Computed values

According to LAK on r2SCAN geometries, β-Ga$_2$O$_3$ (space group C2/m) doped with 3.2×10²¹ cm⁻³ Y (8.33% substitution on the Ga sublattice) (periodic supercell, dopant charge state q = 0, site next to 6 O, undoped r2SCAN cell parameters, SOC not included) (remark: not checked against measurements) has a conduction band velocity normalized to the undoped band's at the level one electron per dopant would reach (corrected for the dopant array's band folding) of 0.99, an unfolded conduction band (CB) weight at the Fermi level for an electron density equal to the dopant density of 87 %, a relative Y weight in conduction-band states at the one-electron-per-dopant filling level of 2.4 % and a percentage contribution of the replaced atom to the undoped conduction band, at the level it would fill to if each dopant gave one electron of 4.0 %.
At the LAK on r2SCAN geometries level, arsenic-doped R3m InGaZnO$_4$ with a dopant concentration of 1.4×10²¹ cm⁻³ (11.1% of the zinc sites) (crystal with Ga and Zn in separate layers, neutral periodic doping, lattice not relaxed after doping (undoped r2SCAN), site symmetry 1, without SOC) (remark: not checked against measurements; another form is close in energy, and other methods may prefer it) shows a Fermi velocity relative to that of the undoped band, corrected for supercell zone folding of 0.94, a Fermi-surface spectral weight of the unfolded band of 87 %, an As character of the band at the Fermi surface of 1.7 % and a contribution of the replaced host atom to the band at the Fermi surface before doping of 0.9 %.
According to TASK on r2SCAN geometries, boron-doped R3m InGaZnO$_4$ with a dopant concentration of 1.4×10²¹ cm⁻³ (11.1% of the zinc sites) (crystalline, Ga and Zn in distinct layers, ordered neutral dopants, lattice constants fixed at pristine r2SCAN values, dopant site symmetry m, SOC neglected) (remark: not checked against measurements; another form is close in energy, and other methods may prefer it) has a Fermi velocity relative to that of the undoped band, corrected for supercell zone folding of 0.98, a Fermi-surface spectral weight of the unfolded band of 94 %, a B character of the band at the Fermi surface of 0.4 % and a contribution of the replaced host atom to the band at the Fermi surface before doping of 0.8 %.
At the HSE06 on r2SCAN geometries level, 3C-SiC (F-43m) with Ti on 1.56% of the Si sites (7.6×10²⁰ cm⁻³) (periodic array of neutral dopants, at the undoped r2SCAN lattice, no spin-orbit coupling) (remark: not checked against measurements) shows a conduction band velocity normalized to the undoped band's at the level one electron per dopant would reach (corrected for the dopant array's band folding) of 0.95, an unfolded conduction band (CB) weight at the Fermi level for an electron density equal to the dopant density of 94 %, a relative Ti weight in conduction-band states at the one-electron-per-dopant filling level of 6.8 % and a percentage contribution of the replaced atom to the undoped conduction band, at the level it would fill to if each dopant gave one electron of 1.1 %.
According to r2SCAN, β-Ga2O3 (C2/m) with P on 4.17% of the Ga sites (1.6×10²¹ cm⁻³) (periodic array of neutral dopants, site beside 4 O, at the undoped r2SCAN lattice, site symmetry m, no spin-orbit coupling) (remark: not checked against measurements; another form is close in energy, and other methods may prefer it) has a conduction band velocity normalized to the undoped band's at the level one electron per dopant would reach (corrected for the dopant array's band folding) of 0.95, an unfolded conduction band (CB) weight at the Fermi level for an electron density equal to the dopant density of 77 %, a relative P weight in conduction-band states at the one-electron-per-dopant filling level of 3.1 % and a percentage contribution of the replaced atom to the undoped conduction band, at the level it would fill to if each dopant gave one electron of 2.0 %.
According to r2SCAN, 4H-SiC (P63mc) with Mg on 1.56% of the Si sites (7.6×10²⁰ cm⁻³) (periodic array of neutral dopants, site beside 4 C (quasi-cubic), at the undoped r2SCAN lattice, site symmetry 3m, no spin-orbit coupling) (remark: not checked against measurements; another form is close in energy, and other methods may prefer it) has a band velocity relative to the undoped band's, corrected for the dopant array's band folding, valence band, at the level one hole per dopant would reach of 0.90, a spectral weight retained by the unfolded valence band at the level one hole per dopant would reach of 74 %, a Mg contribution to the valence band at the one-hole-per-dopant level of 0.8 % and an original-atom share of the valence band before doping at the one-hole-per-dopant level of 0.4 %.